DFT results

When orthorhombic Hg2Zn3S2Te3 (Imm2) (+1% [100] uniaxial strain) is calculated with DFT-r2SCAN (remark: without LO-TO splitting), the highest Γ-point phonon frequency is 268 cm^-1. When Zr2ZnAl (P4/mmm) is calculated with DFT-PBEsol (remark: without LO-TO splitting), the highest Γ-point phonon frequency is 293 cm^-1. When tetragonal ordered Mg0.5Hg0.5Se (I-42d) (-2% [001] uniaxial strain) is calculated with DFT-HSE06 (remark: without LO-TO splitting), the highest Γ-point phonon frequency is 283 cm^-1. When trigonal Cd3HgSTe3 (P3m1) (-1.5% [11-20] uniaxial strain) is calculated with DFT-r2SCAN (remark: without LO-TO splitting), the highest Γ-point phonon frequency is 265 cm^-1. When ferroelectric lithium metatantalate (R3c) (biaxially strained by +3% in the (0001) plane) is calculated with DFT-PBEsol (remark: without LO-TO splitting), the highest Γ-point phonon frequency is 897 cm^-1. When tetragonal W2Mo2Ge3Si5 (P4mm) is calculated with SevenNet-l3i5 (machine-learned potential) (remark: without LO-TO splitting), the highest Γ-point phonon frequency is 469 cm^-1. We ran DFT-r2SCAN on rhombohedral Ba3Sc4O9 (R-3) (remark: without LO-TO splitting) and found that its highest Γ-point phonon frequency is 724 cm^-1. When orthorhombic CdZnSeTe (I212121) (external pressure of 8 GPa) is calculated with DFT-PBEsol (remark: without LO-TO splitting), the highest Γ-point phonon frequency is 255 cm^-1. When monoclinic Cd4MgBeSe5Te (Cm) is calculated with DFT-PBEsol (remark: without LO-TO splitting), the highest Γ-point phonon frequency is 471 cm^-1. When rhombohedral NaSr2CsCl6 (R3) (using the NaSr2TlCl6 cell parameters) is calculated with DFT-PBEsol (remark: without LO-TO splitting), the highest Γ-point phonon frequency is 254 cm^-1. We ran DFT-r2SCAN on rhombohedral Ga7N2P2As3 (R3m) ((0001)-plane biaxial strain: +1.5%, cell clamped out of plane) (remark: without LO-TO splitting) and found that its highest Γ-point phonon frequency is 588 cm^-1. When tetragonal ordered Mg0.75Cd0.25Se (P-4m2) is calculated with PET-OMAD-S (machine-learned potential) (remark: without LO-TO splitting), the highest Γ-point phonon frequency is 311 cm^-1. When ZrRhCoAl (F-43m) is calculated with HISS (remark: not the ground state; without LO-TO splitting), the highest Γ-point phonon frequency is 281 cm^-1. We ran PET-OMat-S (machine-learned potential) on rhombohedral CsRbHCl (R3m) (remark: without LO-TO splitting) and found that its highest Γ-point phonon frequency is 517 cm^-1. We ran PET-OMat-S (machine-learned potential) on tetragonal ZrCoNiSi2 (I-4m2) (uniaxial strain ∥ [001]: +2%, transverse dimensions constant) (remark: without LO-TO splitting) and found that its highest Γ-point phonon frequency is 458 cm^-1. When tetragonal Rh2AgIn3 (P4/mmm) is calculated with DFT-PBEsol (remark: without LO-TO splitting), the highest Γ-point phonon frequency is 179 cm^-1.